| Crystal | Space group | System | Method | Remark | Cell volume per atom [Å³ per atom] |
|---|---|---|---|---|---|
| Ag4SiGeS6 | Cm, No. 8 | 8 GPa | r²SCAN | - | 19 |
| Hg2MgO3 | Cmc21 | - | rMS-RPBEl | - | 16 |
| Mg2PbSe2Te | Cmc21, No. 36 | - | PBEsol | - | 31 |
| WMoCo3Al3 | Pmm2 | - | r²SCAN | - | 13 |
| Ta3W3Ru2 | Immm, No. 71 | - | PBEsol | - | 16 |
| K2MgZrSe3S | C2/m, No. 12 | C2/m-ordered, unlike-pair fraction 44% | r²SCAN | - | 25 |
| Al8GaSi | P1, No. 1 | - | GAM | - | 15 |
| BaSrW2O8 | I-4, No. 82 | - | TPSS | - | 16 |
| Hf4BP3 | Pm-3m, No. 221 | 3 GPa | PBEsol | - | 16 |
| VMo3Au2 | P1, No. 1 | - | PET-MAD-S 1.6 (machine-learned potential) | - | 16 |
| TiGeO4 | C2/m, No. 12 | C2/m-ordered, unlike-pair fraction 25% | MACE-MPA-0 (machine-learned potential) | - | 11 |
| Ag2SbGaTe4 | Aem2, No. 39 | - | PET-MAD-S 1.6 (machine-learned potential) | - | 34 |
| CaFeNiSi2 | I-4m2 | -2% biaxial strain in the (001) plane | r²SCAN-L | - | 15 |
| Hf4CO | Imma, No. 74 | - | HSE06 | - | 16 |
| SrPtSn3 | I4mm, No. 107 | - | LAK | - | 27 |
| Sr2Au3AlPb4 | P-4m2, No. 115 | - | PBEsol | - | 27 |
| LaBiFe2O6 | Pmn21, No. 31 | - | PBEsol | doubtful | 11 |
| Ho2CN2O2 | P-3m1 | at 10 GPa | PBEsol | - | 13 |
| TlCoCrO6 | P312, No. 149 | - | SevenNet-0 (machine-learned potential) | - | 11 |
| FeCo3Pd | P-1, No. 2 | +0.5% strain applied along the [010] axis | MACE-MPA-0 (machine-learned potential) | - | 12 |
| VNbWRu3 | P4mm, No. 99 | -0.8% (001) biaxial strain | PET-MAD-S 1.6 (machine-learned potential) | - | 15 |
| Ti7In | Cmmm | at 3 GPa | r²SCAN | - | 17 |
| HgZn3S2Se2 | R3m, No. 160 | - | PBEsol | - | 22 |
| BaV2SnO6 | P4/mmm | - | SevenNet-0 (machine-learned potential) | - | 12 |